Crystal	Case	Theory	Remark	Result
freestanding ZrO2 membrane with (011) faces and 6 cation layers, derived from the polar oIII polymorph (Pca2_1)	polar c axis, F⁻ adsorption on the positive face and F-for-O substitution on the negative face, 1 of each per 38 Å² surface cell	HSE06 on r²SCAN+rVV10 geometries	not checked against measurements; rough, as the bare film leaves this phase	energy change from the bare film (per pair of charges put on the faces, taking up HF and giving off H2O, negative if favorable) -1.447 eV
intermediate in the aqueous cleavage of the Si-O bond of Si(CH3)(OH)2-OSiH3 (a cluster model of a low-k organosilicate) by OH⁻ with N(CH3)4⁺	3 further explicit waters, etchant at 1 mol/L, its parts already together, associative path; at this point: adduct	B3LYP-D4/C-PCM	-	Si-O distance (bond to the leaving group) 1.822 Å
α-Al2O3	Co dopant on an Al site (Co_{Al}), most stable geometry for each charge state	DD-r²SCAN	not checked against measurements	transition level above valence band (+1/0) 1.71 eV; pressure coefficient of the transition level's height above the valence band (+1/0) 4 meV/GPa; pressure coefficient of the transition level's depth below the conduction band (+1/0) 46 meV/GPa
the gas-phase dissociation GaCl2(NH3)⁺ → GaCl2 + NH3⁺	-	ωB97M-V//ωB97X-D3(BJ)	not checked against measurements	dissociation energy at 0 K 4.39 eV